| compound | space group | method | bulk modulus B [GPa] | experiment |
|---|---|---|---|---|
| Fe₂(PO₄)Cl | C2/c | r2SCAN+U | 94 | - |
| MgAu₂ | Cmcm | r2SCAN+rVV10 | 118 | - |
| ZnGa₅O₈ | F4̄3m | r2SCAN | 189 | - |
| alpha-Ti₃AlC₂ | - | r2SCAN | 168 | bulk modulus 165 GPa (sound velocities) |